Computed values

We ran DFT-HSE06 on Al on Zr's site near the interface of amorphous ZrO2 on amorphous Al2O3 (4.7 Å into the amorphous ZrO2 from interface 1, at a site bonded to 6 O) (remark: one site in one model; a metastable level; involves a charge at which the stack's own anions bond to each other; not converged with the cell's size; this method missed its lab check) and found that its ε(+1/0) − E_VBM, a-ZrO2 is 1.45 eV, its energy from the +1/0 transition level up to the amorphous ZrO2 CBM is 3.61 eV, its ε(+1/0) − E_VBM, a-Al2O3 is 1.48 eV and its energy from the +1/0 transition level up to the amorphous Al2O3 CBM is 3.96 eV.